First-principles data

Calculations on the (112̄0) surface of potassium lead tin arsenide K₂PbSnAs₂ (P3m1) (8.4-Å-thick slab) with HISS+SOC yield an ionization potential of 3.66 eV. With r²SCAN, we obtain for a slab cut parallel to the (112̄0) plane of strontium indium tin oxide SrIn₂SnO₆ (thickness: approx. 11 Å, indexing: ordered cell) an ionization potential of 6.75 eV. Calculations on the (100) surface of cadmium zinc sulfide CdZn₂S₃ (Imm2) (7.7-Å-thick slab) with rev-vdW-DF2 yield an ionization potential of 6.14 eV. Calculations on a SrAgTeF(100) slab (P4/nmm) (6.4-Å-thick slab) with HISS yield an ionization potential of 3.81 eV. With HSE, we obtain for a RbGeO₆I(112̄0) slab (P312) (5.1-Å-thick slab) an ionization potential of 6.97 eV. With HLE17, we obtain for a RbK₂H₂F(100) slab (I4/mmm) (7.9-Å-thick slab) an ionization potential of 4.43 eV. With mBEEF, we obtain for a LiInSi₂O₆ pyroxene(001) slab (7.6-Å-thick slab) an ionization potential of 6.43 eV. With GGA-PBEsol, we obtain for the (100) surface of BaHgAsF (P4/nmm) (6.7 Å film) an ionization potential of 3.53 eV. Calculations on a neutral Po vacancy in a sheet of RhPoBr (36-atom cell) with HSE (remark: doubtful) yield an ionization potential of 5.25 eV. With r²SCAN+D3(BJ)-ATM, we obtain for the (100) surface of cadmium mercury telluride Cd₂HgTe₃ (Pmn2₁) (9.2-Å-thick slab) an ionization potential of 5.39 eV. Calculations on a Pb₂SeO₄F₂(110) slab (C2/c) (8.7-Å-thick slab) with GGA-PBEsol yield an ionization potential of 5.98 eV. With TASK, we obtain for a calcium zirconate(010) slab (Cmcm) (15.5-Å-thick slab) an ionization potential of 2.71 eV. With LDA, we obtain for a lithium indium diselenide(101̄0) slab (R3̄m) (6.7-Å-thick slab) an ionization potential of 5.89 eV. With HSE, we obtain for a free-standing 2D crystal of In₂Si₂Te₅S (remark: doubtful) an ionization potential of 5.78 eV. With GGA-PBEsol, we obtain for the (0001) surface of Ba3CrN3 (P63/m) (10.8 Å film) an ionization potential of 2.17 eV. Calculations on a Pb₃Sn₂S₄Se(100) slab (I4mm) (8.3-Å-thick slab) with GGA-PBEsol (remark: doubtful: the cells may differ in a second way, such as a distortion that only some of them made, so their differences needn't come from the stated change) yield an ionization potential of 4.29 eV.